Computed values

Formula & System & Theory & Remark & Quadrupole coupling C_Q of ²H [MHz] & Field-gradient asymmetry η \\
\hline
amorphous Ga$_{2}$O$_{3}$ (a-Ga$_{2}$O$_{3}$) & H atom (neighbours Ga at 1.60 Å (which has 4 O), Ga at 2.13 Å (4 O); nearest O at 2.39 and 2.53 Å) at an O vacancy holding one H (charge -1; as H on metal; the missing O was bonded to 3 Ga; nearest metals Ga at 1.7 Å, Ga at 1.8 Å, Ga at 2.5 Å, Ga at 3.0 Å and Ga at 3.7 Å) & r²SCAN & such values missed their lab check, which had only other elements; a learned potential made the glass; metals trap two of the electrons, and in HSE06 such forms are almost never as stable as charge +1 & 0.063 & 0.25 \\
amorphous InGaZnO$_{4}$ (a-InGaZnO$_{4}$) & H atom (neighbours Zn at 1.59 Å (which has 3 O), In at 1.93 Å (5 O); nearest O at 2.67 and 2.70 Å) at interstitial H (charge -1; as H on metal; nearest metals Zn at 1.6 Å, In at 1.9 Å, Zn at 2.6 Å, Ga at 3.0 Å and In at 3.3 Å) & LAK on r2SCAN geometries & such values missed their lab check, which had only other elements; a learned potential made the glass; usually not the lowest form at this charge & 0.079 & 0.17 \\
amorphous In-Zn mixed oxide with a molar In-to-Zn ratio of 1:3 & H atom (neighbours Zn at 1.67 Å (which has 3 O), Zn at 1.71 Å (4 O); nearest O at 2.44 and 2.55 Å) at interstitial H (charge -1; as H on metal; nearest metals Zn at 1.7 Å, Zn at 1.7 Å, Zn at 2.6 Å, Zn at 2.6 Å and Zn at 2.7 Å) & LAK on r2SCAN geometries & such values missed their lab check, which had only other elements; a learned potential made the glass; usually not the lowest form at this charge & 0.051 & 0.51 \\
amorphous In-Ga-Zn oxide (In:Ga:Zn = 2:2:1) & H atom (of a hydroxyl; nearest O at 1.004 and 1.61 Å; its O has Ga at 1.83 Å (which has 4 O), In at 2.16 Å (6 O)) at interstitial H (charge +1; as a hydroxyl; nearest metals Ga at 2.3 Å, Ga at 2.5 Å, Ga at 2.6 Å, In at 2.7 Å and In at 3.5 Å) & r²SCAN & such values missed their lab check, which had only other elements; a learned potential made the glass; includes a lasting rearrangement of the glass & 0.180 & 0.09 \\
a-InGaZnO (In:Ga:Zn = 5:1:6) & H atom (of a hydroxyl; nearest O at 0.971 and 1.92 Å; its O has Zn at 1.90 Å (which has 4 O), In at 2.34 Å (4 O)) at interstitial H (charge -1; as a hydroxyl; nearest metals Zn at 2.3 Å, Zn at 2.4 Å, In at 2.7 Å, In at 2.7 Å and In at 3.1 Å) & HSE06 on r2SCAN geometries & such values missed their lab check, which had only other elements; a learned potential made the glass; metals trap two of the electrons, and in HSE06 such forms are almost never as stable as charge +1; includes a lasting rearrangement of the glass & 0.276 & 0.06 \\
amorphous In-Ga mixed oxide with a molar In-to-Ga ratio of 2:1 & H atom (of a hydroxyl; nearest O at 0.978 and 1.81 Å; its O has Ga at 1.91 Å (which has 5 O), Ga at 2.08 Å (5 O), In at 2.52 Å (6 O)) at interstitial H (charge +1; as a hydroxyl; nearest metals Ga at 2.4 Å, In at 2.4 Å, Ga at 2.6 Å, Ga at 2.6 Å and In at 2.8 Å) & HSE06 on r2SCAN geometries & such values missed their lab check, which had only other elements; a learned potential made the glass; includes a lasting rearrangement of the glass & 0.250 & 0.10 \\
amorphous In-Ga-Zn oxide (In:Ga:Zn = 1:3:6) & H atom (neighbours Zn at 1.68 Å (which has 3 O), Ga at 1.90 Å (4 O), Zn at 2.22 Å (4 O); nearest O at 2.42 and 2.46 Å) at an O vacancy holding one H (charge -1; as H on metal; the missing O was bonded to 2 Ga and 2 Zn; nearest metals Ga at 1.3 Å, Zn at 1.8 Å, Zn at 2.0 Å, Zn at 3.1 Å and Ga at 3.6 Å) & LAK on r2SCAN geometries & such values missed their lab check, which had only other elements; a learned potential made the glass; metals trap two of the electrons, and in HSE06 such forms are almost never as stable as charge +1; includes a lasting rearrangement of the glass & 0.043 & 0.30 \\
a-InGaZnO (In:Ga:Zn = 10:1:1) & H atom (of a hydroxyl; nearest O at 0.974 and 2.40 Å; its O has In at 2.24 Å (which has 5 O), In at 2.29 Å (6 O), In at 2.34 Å (6 O)) at interstitial H (charge +1; as a hydroxyl; nearest metals In at 2.6 Å, In at 2.7 Å, In at 2.8 Å, Ga at 3.0 Å and In at 3.2 Å) & HSE06 on r2SCAN geometries & such values missed their lab check, which had only other elements; a learned potential made the glass & 0.280 & 0.04 \\
amorphous In-Ga mixed oxide with a molar In-to-Ga ratio of 1:5 & H atom (neighbours Ga at 1.62 Å (which has 4 O); nearest O at 2.63 and 2.84 Å) at an O vacancy holding one H (charge +1; as H on metal; the missing O was bonded to 1 In and 2 Ga; nearest metals Ga at 1.8 Å, In at 2.2 Å, Ga at 2.3 Å, Ga at 3.4 Å and Ga at 3.7 Å) & LAK on r2SCAN geometries & such values missed their lab check, which had only other elements; a learned potential made the glass & 0.066 & 0.13 \\
a-InGaZnO (In:Ga:Zn = 4:1:1) & H atom (neighbours Zn at 1.73 Å (which has 4 O), Ga at 1.74 Å (4 O); nearest O at 2.52 and 2.57 Å) at an O vacancy holding one H (charge -1; as H on metal; the missing O was bonded to 2 In, 1 Ga and 1 Zn; nearest metals Zn at 1.8 Å, In at 1.8 Å, Zn at 2.5 Å, In at 2.7 Å and In at 3.5 Å) & r²SCAN & such values missed their lab check, which had only other elements; a learned potential made the glass; it may ionize in a larger cell; metals trap two of the electrons, and in HSE06 such forms are almost never as stable as charge +1 & 0.051 & 0.32 \\
a-InGaZnO (In:Ga:Zn = 3:2:1) & H atom (neighbours Ga at 1.67 Å (which has 4 O), Ga at 1.70 Å (4 O); nearest O at 2.23 and 2.38 Å) at an O vacancy holding one H (charge -1; as H on metal; the missing O was bonded to 2 In and 2 Ga; nearest metals Ga at 2.0 Å, In at 2.1 Å, In at 2.2 Å, Ga at 2.2 Å and In at 3.5 Å) & LAK on r2SCAN geometries & such values missed their lab check, which had only other elements; a learned potential made the glass; metals trap two of the electrons, and in HSE06 such forms are almost never as stable as charge +1 & 0.062 & 0.74 \\
a-InGaZnO (In:Ga:Zn = 2:1:1) & H atom (neighbours In at 1.85 Å (which has 4 O), In at 2.09 Å (5 O); nearest O at 2.94 and 2.97 Å) at an O vacancy holding two H (charge 0; as two H on metals; the missing O was bonded to 4 In; nearest metals In at 1.9 Å, In at 2.4 Å, In at 2.6 Å, In at 3.5 Å and In at 3.6 Å) & r²SCAN & such values missed their lab check, which had only other elements; a learned potential made the glass; includes a lasting rearrangement of the glass & 0.052 & 0.15 \\
a-InGaZnO (In:Ga:Zn = 1:3:2) & H atom (of a hydroxyl; nearest O at 1.000 and 1.54 Å; its O has Zn at 2.00 Å (which has 4 O), Zn at 2.06 Å (4 O), In at 2.26 Å (5 O)) at interstitial H (charge +1; as a hydroxyl; nearest metals Zn at 2.5 Å, In at 2.5 Å, Ga at 2.5 Å, Zn at 2.6 Å and In at 2.7 Å) & HSE06 on r2SCAN geometries & such values missed their lab check, which had only other elements; a learned potential made the glass & 0.185 & 0.06 \\
a-InGaZnO (In:Ga:Zn = 5:1:3) & H atom (of a hydroxyl; nearest O at 0.983 and 1.89 Å; its O has Zn at 2.09 Å (which has 4 O), Zn at 2.10 Å (4 O), In at 2.21 Å (5 O)) at an O vacancy holding two H (charge +2; as one H on metal and a hydroxyl; the missing O was bonded to 3 In and 1 Ga; nearest metals Ga at 1.8 Å, In at 2.3 Å, In at 2.3 Å, In at 2.3 Å and In at 3.5 Å) & HSE06 on r2SCAN geometries & such values missed their lab check, which had only other elements; a learned potential made the glass & 0.242 & 0.04 \\
a-InGaZnO (In:Ga:Zn = 1:2:1) & H atom (neighbours Zn at 1.59 Å (which has 3 O), Ga at 1.79 Å (4 O); nearest O at 2.53 and 2.55 Å) at interstitial H (charge -1; as H on metal; nearest metals Zn at 1.6 Å, Ga at 1.8 Å, In at 3.1 Å, Ga at 3.2 Å and Ga at 3.2 Å) & HSE06 on r2SCAN geometries & such values missed their lab check, which had only other elements; a learned potential made the glass; usually not the lowest form at this charge & 0.072 & 0.40 \\
amorphous In-Ga mixed oxide with a molar In-to-Ga ratio of 1:2 & H atom (of a hydroxyl; nearest O at 0.984 and 1.59 Å; its O has Ga at 1.87 Å (which has 5 O), In at 2.18 Å (6 O)) at interstitial H (charge +1; as a hydroxyl; nearest metals Ga at 2.5 Å, Ga at 2.6 Å, In at 2.7 Å, Ga at 2.7 Å and In at 2.9 Å) & HSE06 on r2SCAN geometries & such values missed their lab check, which had only other elements; a learned potential made the glass; includes a lasting rearrangement of the glass & 0.224 & 0.12 \\
a-InGaZnO (In:Ga:Zn = 1:4:1) & H atom (neighbours Ga at 1.56 Å (which has 3 O); nearest O at 2.83 and 2.87 Å) at an O vacancy holding one H (charge +1; as H on metal; the missing O was bonded to 3 Ga; nearest metals Ga at 1.8 Å, Ga at 2.3 Å, Ga at 2.8 Å, Ga at 3.0 Å and Ga at 3.1 Å) & LAK on r2SCAN geometries & such values missed their lab check, which had only other elements; a learned potential made the glass & 0.077 & 0.07 \\
amorphous Ga-Zn mixed oxide with a molar Ga-to-Zn ratio of 5:1 & H atom (of a hydroxyl; nearest O at 1.004 and 1.61 Å; its O has Ga at 1.89 Å (which has 5 O), Ga at 1.90 Å (5 O)) at interstitial H (charge +1; as a hydroxyl; nearest metals Zn at 2.4 Å, Ga at 2.6 Å, Ga at 2.6 Å, Zn at 2.8 Å and Zn at 2.8 Å) & LAK on r2SCAN geometries & such values missed their lab check, which had only other elements; a learned potential made the glass & 0.176 & 0.12 \\
a-InGaZnO (In:Ga:Zn = 3:1:2) & H atom (of a hydroxyl; nearest O at 0.977 and 2.04 Å; its O has In at 2.14 Å (which has 6 O), In at 2.31 Å (6 O), In at 2.46 Å (6 O)) at interstitial H (charge +1; as a hydroxyl; nearest metals In at 2.6 Å, In at 2.7 Å, In at 2.8 Å, Ga at 2.8 Å and In at 2.9 Å) & HSE06 on r2SCAN geometries & such values missed their lab check, which had only other elements; a learned potential made the glass & 0.262 & 0.02 \\
a-InGaZnO (In:Ga:Zn = 2:1:2) & H atom (neighbours Zn at 1.61 Å (which has 3 O), In at 2.17 Å (5 O); nearest O at 2.56 and 2.88 Å) at an O vacancy holding two H (charge +2; as one H on metal and a hydroxyl; the missing O was bonded to 2 In, 1 Ga and 1 Zn; nearest metals Zn at 1.9 Å, In at 2.2 Å, Ga at 2.4 Å, In at 2.6 Å and Zn at 3.2 Å) & r²SCAN & such values missed their lab check, which had only other elements; a learned potential made the glass & 0.063 & 0.10 \\
amorphous In-Zn oxide (In:Zn = 1:1) & H atom (of a hydroxyl; nearest O at 1.017 and 1.50 Å; its O has Zn at 1.96 Å (which has 4 O), Zn at 2.03 Å (5 O), Zn at 2.07 Å (5 O)) at interstitial H (charge +1; as a hydroxyl; nearest metals Zn at 2.2 Å, Zn at 2.4 Å, Zn at 2.5 Å, In at 2.6 Å and In at 2.7 Å) & HSE06 on r2SCAN geometries & such values missed their lab check, which had only other elements; a learned potential made the glass; includes a lasting rearrangement of the glass & 0.151 & 0.05 \\
a-InGaZnO (In:Ga:Zn = 2:1:3) & H atom (of a hydroxyl; nearest O at 1.009 and 1.65 Å; its O has In at 2.12 Å (which has 5 O), Zn at 2.24 Å (5 O), In at 2.28 Å (6 O)) at interstitial H (charge +1; as a hydroxyl; nearest metals Zn at 2.5 Å, In at 2.7 Å, In at 2.7 Å, In at 2.7 Å and Zn at 2.9 Å) & r²SCAN & such values missed their lab check, which had only other elements; a learned potential made the glass; includes a lasting rearrangement of the glass & 0.175 & 0.06 \\
amorphous In-Zn mixed oxide with a molar In-to-Zn ratio of 5:1 & H atom (neighbours In at 1.87 Å (which has 4 O), In at 2.02 Å (6 O), In at 2.16 Å (5 O); nearest O at 2.28 and 2.29 Å) at interstitial H (charge -1; as H on metal; nearest metals In at 1.9 Å, In at 2.0 Å, In at 2.2 Å, In at 3.2 Å and Zn at 3.3 Å) & r²SCAN & such values missed their lab check, which had only other elements; a learned potential made the glass; usually not the lowest form at this charge & 0.047 & 0.75 \\